DFT results

Within r²SCAN, Cs8AlO4 (No. 121) is found to have a ΔEf of -1.35 eV/atom.